DFT results

Calculations on the monoclinic Ga2AlP2As (010) surface in Cm, no. 8 (3.9 Å film) with DFT-PBEsol yield an ionisation energy of 5.60 eV.
Calculations on the trigonal In2NAs (11-20) surface in P3m1, no. 156 (5.8 Å film) with PBE+D4 yield an ionisation energy of 4.92 eV.
With RPBE, we obtain for the AlAs (110) surface (4.1 Å film) an ionisation energy of 5.42 eV. When AlAs (F-43m) is measured, the ionisation energy is 6 eV.
With SCAN, we obtain for a 2D slab of rhombohedral BiSbTe3 in R3m, no. 160 (1 layer) an ionisation energy of 5.20 eV.
With DFT-PBEsol, we obtain for the trigonal Mg4S3Te (11-20) surface in P3m1, no. 156 (4.2 Å film) an ionisation energy of 5.83 eV.
Calculations on the trigonal In2GaPAs2 (11-20) surface in P3m1, no. 156 (4.2 Å film) with DFT-HSE06 yield an ionisation energy of 5.68 eV.
With HSE03, we obtain for the orthorhombic La4N2S3 (100) surface in Pnnm, no. 58 (13.6 Å film) (remark: doubtful: the cells may differ in a second way, such as a distortion that only some of them made, so their differences needn't come from the stated change) an ionisation energy of 3.32 eV.
With DFT-HSE06, we obtain for the orthorhombic Pb2OFCl (110) surface in Cmme, no. 67 (8.0 Å film) an ionisation energy of 6.22 eV.
Calculations on the orthorhombic GaAl4As5 (100) surface in Imm2, no. 44 (8.1 Å film) with DFT-PBE yield an ionisation energy of 5.28 eV.
With HSE06@PBE, we obtain for the (100) surface of monoclinic AlGaO3 in C2/m (11.8 Å film) an ionisation energy of 8.52 eV.
Calculations on the monoclinic Cu2GeSe3 (010) surface in Cc, no. 9 (11.9 Å film) with DFT-r2SCAN yield an ionisation energy of 4.90 eV.
With PBE+D3(BJ), we obtain for the rock-salt SrS (110) surface (12.9 Å film) an ionisation energy of 4.11 eV.
With DFT-PBE, we obtain for the (111) surface of SrH2 in Fm-3m (13.5 Å film) an ionisation energy of 4.07 eV.
Calculations on the orthorhombic SnGeO4 (010) surface in Cmmm, no. 65 (9.8 Å film) with BLYP yield an ionisation energy of 6.88 eV.
With PBE+D3, we obtain for the (0001) surface of low quartz (SiO2) (7.4 Å film) an ionisation energy of 8.44 eV. In experiments on SiO2 (amorphous), the ionisation energy is 9.4 eV.
Calculations on the (11-20) surface of In3AlP4 in P3m1 (8.1 Å film) with HSE06@PBE yield an ionisation energy of 5.89 eV.